Calculated properties

TaSi2P4 [P-3m1, trigonal] by r2SCAN+D4 → calculated Eg 0.00 eV